Computed values

Cu3Au-type Pt3V by DFT-r2SCAN → first (lowest) plasmon energy 22.03 eV
LaMgAuZn2 [Imm2] by DFT-r2SCAN → zz component of the Au electric-field-gradient tensor in its principal axis system -17.9 ×10²¹ V/m², ηQ(Au) 0.51, magnitude of the Au quadrupole coupling constant 237 MHz, maximum gold nuclear quadrupole resonance (NQR) frequency 123 MHz
elpasolite CrKCs2F6 by GW (G₀W₀@r2SCAN) → absolute energy difference between the majority- and minority-spin CBMs 0.54 eV
IrY4Se2 [Cmcm, orthorhombic] by r2SCAN+rVV10 → zz component of the Ir electric-field-gradient tensor in its principal axis system -31.2 ×10²¹ V/m², ηQ(Ir) 0.60, magnitude of the Ir quadrupole coupling constant 616 MHz, maximum iridium nuclear quadrupole resonance (NQR) frequency 326 MHz, zz component of the Se electric-field-gradient tensor in its principal axis system 1.50 ×10²¹ V/m², ηQ(Se) 0.93
BiTi4Hf [C2/m, monoclinic] by r2SCAN + spin-orbit coupling → magnetic anisotropy energy density 0.47 MJ/m³, magnetocrystalline energy 0.085 meV per magnetic atom
ordered MoSe0.5S1.5 [P-6m2, hexagonal], conduction electrons by r2SCAN + spin-orbit coupling (remark: The undoped crystal's own electrons and holes change the coefficient by 10 μV/K or more up to 10¹⁹ per cm³ at 900 K, and the second set's often at heavier doping and lower temperature too. Those values hang on the gap, and on giving electrons and holes the same relaxation time. r2SCAN usually makes a gap too narrow) → peak relaxation-time-normalized power factor at 300 K 13 ×10¹⁰ W/(m K² s), peak relaxation-time-normalized power factor at 600 K 34 ×10¹⁰ W/(m K² s), peak relaxation-time-normalized power factor at 900 K 57 ×10¹⁰ W/(m K² s)
PdCuRbSe5 [P2_1/m, monoclinic] by r2SCAN + spin-orbit coupling (remark: The undoped crystal's own electrons and holes change the coefficient by 10 μV/K or more up to 10¹⁸ per cm³ at 900 K, and the second set's often at heavier doping and lower temperature too. Those values hang on the gap, and on giving electrons and holes the same relaxation time. r2SCAN usually makes a gap too narrow) → undoped Seebeck coefficient along the second-best conducting direction at 600 K 138 uV/K, undoped Seebeck coefficient along the second-best conducting direction at 900 K 116 uV/K
Ga3Au2Sr2 [C2/m, monoclinic], gold-197 Mössbauer spectra by DFT-r2SCAN → quadrupole splitting (QS) at the Au site 2.87 mm/s, zz component of the Au electric-field-gradient tensor in its principal axis system 23.4 ×10²¹ V/m², ηQ(Au) 1